First-principles data

Calculations on tetragonal yttrium oxyselenide (I4/mmm) (under 3 GPa pressure) with DFT-PBEsol yield a calculated band gap of 2.2 eV.
Calculations on PdNiSi2 (P21/m) with DFT-PBE (remark: without LO-TO splitting) yield a highest zone-center phonon of 381 cm⁻¹.
With DFT-PBEsol, we obtain for MgSc2S4 (Fd-3m) (+1.5% biaxial strain in the (001) plane) a density of 2.696 g/cm³, a mean distance to the nearest neighbour of 2.480 Å, a shortest distance from Mg to its first shell of neighbours of 2.448 Å, a longest distance from Mg to its first shell of neighbours of 2.448 Å and a strain normal to the (001) plane of -2.183 %.
Calculations on trigonal O₉SnSr₃Ti₂ (P3̄m1) with MACE-MPA-0 (machine-learned potential) yield a formation energy of -3.0 eV per atom.
With PET-OMat-S (machine-learned potential), we obtain for Pt3Hg3Ga2 (Pmm2) (remark: doubtful: it relaxed to a cell whose proportions differ from the given one's by over 8%) a volume of 21 Å³ per atom.
With PET-OMat-S (machine-learned potential), we obtain for rhombohedral GeSi₃ (R3m) ((0001) biaxial strain, ε = +1%) an energy relative to the unstrained cell of 2.501 meV/atom and a mean in-plane stress, positive in tension of 1.857 GPa.
Calculations on rhombohedral Al₂InN₅Sc₂ (R3̄m) ((112̄0) biaxial strain, ε = -3.6%) with PET-MAD-S 1.6 (machine-learned potential) yield a volume of 10 Å³ per atom.
With LAK, we obtain for monoclinic NiPt₃Si₄ (Pm) ((010) biaxial strain, ε = +1%) a density of states within about 0.2 eV of the Fermi level of 0.266 states/eV per atom.
With DFT-r2SCAN, we obtain for tetragonal HgSSnTe (P4/mmm) (under 4 GPa pressure) a lattice constant a of 4.228 Å, a lattice constant c of 5.612 Å, a density of 7.928 g/cm³, a mean distance to the nearest neighbour of 2.806 Å and a mean distance from the Hg site to its 6 nearest neighbours of 2.928 Å.
Calculations on rhombohedral MoN₂Zr (R3̄m) with DFT-PBEsol yield a density of 8.292 g/cm³, a mean distance to the nearest neighbour of 2.203 Å, a lattice constant a of 3.164 Å, a lattice constant c of 14.91 Å and a mean distance from the Zr site to its 6 nearest neighbours of 2.222 Å.
Calculations on trigonal BrClLi₂ (P3m1) ((0001) biaxial strain, ε = -1%) with DFT-r2SCAN (remark: without LO-TO splitting) yield a highest zone-center phonon of 379 cm⁻¹.
Calculations on Ga2Al2P3As (Pm) (+3.6% biaxial strain in the (100) plane) with GW (G0W0@PBE) yield a calculated smallest direct gap of 1.601 eV.
With DFT-PBEsol, we obtain for monoclinic La₂Nb₂O₉ (C2/m) a density of 5.327 g/cm³, a mean distance to the nearest neighbour of 2.002 Å, a lattice constant a of 15.41 Å, a lattice constant b of 3.858 Å, a lattice constant c of 6.737 Å and a β of the conventional cell of 108.9 °.
With DFT-PBE, we obtain for CaSnSe2 (R-3m) (+2.25% biaxial strain in the (11-20) plane, other dimensions held) a hole mass (harmonic mean over directions) of 0.293 m_e, an energy relative to the unstrained cell of 9.321 meV/atom and a mean in-plane stress, positive in tension of 2.330 GPa.
With PBE+D3(BJ), we obtain for 2H-tin(IV) sulfide (uniaxially strained by -2.4% along [11̄00]) a lattice constant a of 3.609 Å, a lattice constant c of 5.850 Å, a density of 4.532 g/cm³, a mean distance to the nearest neighbour of 2.554 Å, a shortest distance from Sn to its first shell of neighbours of 2.554 Å and a longest distance from Sn to its first shell of neighbours of 2.585 Å. Experiment gives unstrained SnS2 (P-3m1) a density of 4.6 g/cm³ (specific gravity relative to water). Experiment gives unstrained SnS2 (hexagonal, P-3m1) a = 3.65, c = 5.88 Å.
With DFT-r2SCAN, we obtain for monoclinic Cd₅Te₆Zn (C2/m) a mean distance from the Zn site to its 2 nearest neighbours of 2.598 Å.
Calculations on A15 Nb₃Sb ((001) biaxial strain, ε = -3.6%) with DFT (LDA) (remark: doubtful) yield a density of states within about 0.2 eV of the Fermi level of 0.463 states/eV per atom.
Calculations on ZrVC2 (P4/mmm) with DFT-PBE yield a formation energy of -0.5 eV per atom.
Calculations on monoclinic IrNiPt₂Si₄ (Pm) ((100) biaxial strain, ε = -1.5%) with PET-OMat-S (machine-learned potential) yield a volume of 14 Å³ per atom.
With HSE06@PBE, we obtain for monoclinic As₃Ga₂In₄P₃ (Cm) ((001) biaxial strain, ε = -1.5%) a calculated band gap of 1.0 eV.
With DFT-PBEsol, we obtain for rutile germanium oxide (remark: doubtful) an energy relative to the P41212 structure of -92.71 meV/atom.
With DFT-PBE, we obtain for hexagonal BaBe₃O₄ (P6̄2c) (at the lattice parameters of SrBe₃O₄) a lowest optical phonon at the zone centre (negative if imaginary) of 90.86 cm⁻¹, a mean electronic relative permittivity of 3.388, a long-wavelength refractive index (mean over directions) of 1.841 and a birefringence (extraordinary less ordinary index) of 0.024.
With DFT-PBEsol, we obtain for a two-dimensional crystal of chromium antimony trisulfide (under an in-plane biaxial strain of -2.4%) (remark: doubtful) a work function of 5.1 eV.
With DFT-PBEsol, we obtain for hexagonal FSbSn (P6̄m2) (under 4 GPa pressure) a density of states within about 0.2 eV of the Fermi level of 0.444 states/eV per atom and a mean Fermi velocity of 7.329 10⁵ m/s.